Computed values

Task: estimate the r2SCAN result for the (101) surface of TaWSi4 (P4/mmm).
Answer: surface energy per unit area 2.25 J m⁻²

Task: estimate the r2SCAN result for Os₃Tc₂C (P3̄m1).
Answer: calculated density 17.06 g/cm^3, energy relative to competing phases 44 meV/atom, atomisation energy per atom 7.45 eV per atom and density of states at the Fermi level 0.45 per eV per atom

Q: What does Boltzmann equation in PET-MAD, on a structure that the potential relaxed and DFT didn't give for HfOS (P2₁3) (temperature: 300)?
A: The proportion of lattice thermal conductivity due to interband phonon tunnelling at 300 K (Boltzmann transport, machine-learned interatomic potential) is 1.54 %, the MLIP-BTE ratio of four-phonon to total scattering for heat-conducting modes at T = 300 K is 3.1 %, the phonon mean free path at 50% cumulative lattice thermal conductivity at 300 K (BTE, machine-learning potential) is 44.7 nm, the a-axis lattice thermal conductivity at 300 K (BTE, machine-learned potential) is 8.83 W m⁻¹ K⁻¹, the MLIP-based phonon thermal conductivity in the b direction at 300 K from Boltzmann transport theory is 8.83 W m⁻¹ K⁻¹ and the phonon thermal conductivity along the c axis at 300 K from the BTE with an ML potential is 8.83 W m⁻¹ K⁻¹.

Q: What does Boltzmann equation in r²SCAN+U give for MoCrAlO₆ (P4₂nm) (temperature: 300)?
A: The average frequency-normalised phonon broadening at 300 K from r2SCAN+U Boltzmann transport calculations is 1.29 % and the coherence fraction κC/κL at 300 K (r2SCAN+U, BTE) is 2.90 %.

Task: estimate the Boltzmann equation in r²SCAN result for SrSi₄O₉ (P6̄c2) (temperature: 300).
Answer: r2SCAN BTE lattice thermal conductivity at 300 K, averaged over x, y and z 3.55 W m⁻¹ K⁻¹, minimum over directions of the r2SCAN lattice thermal conductivity (LTC) at 300 K 2.17 W m⁻¹ K⁻¹, κph anisotropy (most conductive over least conductive direction) at T = 300 K in r2SCAN 2.9, mean relative phonon linewidth at 300 K (r2SCAN) 2.3 % and proportion of κL due to wave-like phonon tunnelling at 300 K (Boltzmann equation, r2SCAN) 21.71 %

Q: What does r2SCAN give for Sn₃In₃Li₂ (R3̄m)?
A: The theoretical band gap is 0.00 eV.

Q: What does r2SCAN give for AlFeBi₂O₆ (P2₁)?
A: The E_form is -1.86 eV per atom.

Q: What does HSE06 give for Nb₄MgO₁₀ (P1)?
A: The theoretical band gap is 1.26 eV.

Q: What does r2SCAN give for AlBe₁₆Pd₄Li₃ (I4̄2m)?
A: The ρ(300 K) for 8 nm × 8 nm wire (r2SCAN, SOC-corrected where applicable) is 39.6 uOhm cm, the Drude relaxation time at 300 K (r2SCAN, with any spin-orbit correction) is 22.2 fs, the electrical resistivity due to phonon scattering at 77 K in the Ziman approximation, using r2SCAN with any correction for spin-orbit interaction is 0.78 uOhm cm, the ωp (r2SCAN + SOC correction, if any) is 3.85 eV, the relative temperature coefficient of the electron-phonon resistivity, d(ln ρ)/dT, at 300 K is 0.512 % per K and the maximum-to-minimum directional resistivity ratio from r2SCAN with any spin-orbit coupling correction is 1.04.

Q: What does r²SCANh give for InMg₆NaO₈ (Fm3̄m)?
A: The E_form is -2.63 eV per atom.

Task: estimate the Boltzmann equation in r²SCAN result for GeO (P212121).
Answer: proportion of κL due to wave-like phonon tunnelling at 300 K (Boltzmann equation, r2SCAN) 9.02 %, κph anisotropy (most conductive over least conductive direction) at T = 300 K in r2SCAN 1.1, minimum over directions of the r2SCAN lattice thermal conductivity (LTC) at 300 K 2.58 W m⁻¹ K⁻¹, mean relative phonon linewidth at 300 K (r2SCAN) 2.8 % and r2SCAN BTE lattice thermal conductivity at 300 K, averaged over x, y and z 2.64 W m⁻¹ K⁻¹

Q: What does r2SCAN give for PtMn (P4/mmm)?
A: The magnetic moment is 0.00 μ_B/atom.

Task: estimate the HSE06 result for ErNaF₄ (P3) (remark: 4f levels left out).
Answer: theoretical band gap 9.74 eV

Q: What does r2SCAN give for Y2FeCo3Si4 (C222)?
A: The shear modulus of elasticity is 111 GPa and the Young modulus is 269 GPa.

Task: estimate the r2SCAN result for LuGdO₃ (Pba2).
Answer: shear modulus of elasticity 65 GPa and Young modulus 172 GPa

Q: What does r²SCAN+U give for AgPb2Zn2GaW2O12 (I41/acd)?
A: The magnetic moment is 0.00 μ_B/atom.

Task: estimate the Boltzmann equation in PET-MAD, on a structure that the potential relaxed and DFT didn't result for ZnSeO₄ (I4̄) (temperature: 300).
Answer: isotropic average of the lattice thermal conductivity κl at 300 K from MLP-based BTE calculations 1.50 W m⁻¹ K⁻¹, largest eigenvalue of the κl tensor at 300 K (MLIP + BTE) 1.65 W m⁻¹ K⁻¹, lowest directional lattice thermal conductivity at 300 K from the Boltzmann transport equation with a machine-learning interatomic potential 1.21 W m⁻¹ K⁻¹, max-to-min anisotropy ratio of the phonon thermal conductivity at 300 K from BTE calculations with a machine-learned force field 1.36, average isotopically pure lattice thermal conductivity at 300 K (BTE, machine-learning potential) 1.51 W m⁻¹ K⁻¹ and average phonon broadening relative to mode frequency at 300 K from the BTE with a machine-learning force field 6.99 %

Q: What does r2SCAN give for CuNbTi (P4/nmm)?
A: The magnetic moment is 0.00 μ_B/atom.

Q: What does r²SCAN+rVV10 with independent particles and HSE06's gap give for InS (R3m)?
A: The difference in optical absorption threshold between polarizations is 1.39 eV, the high-frequency dielectric constant ε∞ in the independent-particle approximation is 6.59, the photovoltaic efficiency limit for an absorber thickness of 500 nm is 24.9 % and the absorption coefficient at 589 nm is 2.14 per μm.

Task: estimate the PBEsol, with HSE06's band energies result for chalcopyrite ZnSiSb₂ (carriers: electrons).
Answer: magnitude of the thermoelectric power α for electron doping of 10¹⁸ cm⁻³ within that model 330 μV K⁻¹ and electron density-of-states effective mass (HSE06) 0.56 m₀

Task: estimate the r²SCAN+rVV10 result for a PtScLi(010) slab (Cmcm).
Answer: surface energy per unit area 1.19 J m⁻²

Task: estimate the r²SCAN+DMFT at 600 K with no U on the anions result for NiGeB₂O₆ (R3̄).
Answer: DMFT absorption onset (α = 5 μm⁻¹) in the insulating state 5.1 eV, solar-weighted absorptance of a 200 nm layer from dynamical mean-field theory 0.0 %, DMFT absorption coefficient at 633 nm 0.0 per μm, 633 nm optical reflectivity within DMFT 10 % and paramagnetic band gap in the DMFT optical calculation 4.4 eV

Task: estimate the r2SCAN result for BiCoTi (F4̄3m).
Answer: calculated density 9.77 g/cm^3, energy relative to competing phases 1 meV/atom and atomisation energy per atom 4.17 eV per atom

Q: What does r2SCAN give for AlGa₂Hf (P4/mmm)?
A: The calculated density is 8.58 g/cm^3, the energy relative to competing phases is 67 meV/atom, the atomisation energy per atom is 4.31 eV per atom and the density of states at the Fermi level is 0.38 per eV per atom.

Task: estimate the r2SCAN result for Zr₃ScC₄ (Pm3̄m).
Answer: E_form -0.85 eV per atom

Task: estimate the r2SCAN result for AlSiAs (P3m1).
Answer: cell volume per atom 22.1 Å³ per atom

Task: estimate the r²SCAN+U with the gap of HSE06, with independent particles result for CuAg₂O₄ (P2₁/c) (gap: HSE06).
Answer: layer thickness d (OD = 3, λ = 193 nm) 116 nm, thin-film refractive index (n) at λ = 193 nm 1.24 and imaginary part of the film's refractive index at 193 nm 0.94

Task: estimate the r²SCAN+U result for WCa₃O₆ (R3).
Answer: calculated density 4.98 g/cm^3 and energy relative to competing phases 30 meV/atom

Q: What does HSE06 give for Mg₅Ca₃LiP₅S (P3m1)?
A: The theoretical minimum direct band gap is 3.00 eV and the energy relative to competing phases is 14 meV/atom.

Task: estimate the r2SCAN result for a Zr₃Li₂NaSe₄S₂(001) slab (Fddd).
Answer: surface energy per unit area 0.44 J m⁻²

Task: estimate the r2SCAN result for Ba4Bi3O11 (Amm2).
Answer: magnetic moment 0.00 μ_B/atom

Q: What does r2SCAN give for a Ga₉Cu₃₇Si₆(112̄0) slab (R3m)?
A: The surface energy per unit area is 1.21 J m⁻².